First-principles data

[Sn(C2H6O7P2)(OH)(H2O)]- (solvent: water), seesaw, singlet, ligand bound by 2 phosphoryl O, protonated at alcohol O and phosphoryl O ×2; ligand, in any protonation state: 1-hydroxyethane-1,1-diphosphonate | B3LYP-D4/C-PCM with 12 explicit outer waters | average distance from tin to the bound phosphoryl oxygen 2.280 Å | average Sn–O(hydroxide) bond length 2.146 Å | mean tin–oxygen distance for inner-sphere water ligands 2.690 Å | number of solute–outer water hydrogen bonds with the solute as donor 3 | hydrogen-bond number NHB (donor: outer waters, acceptor: solute) 9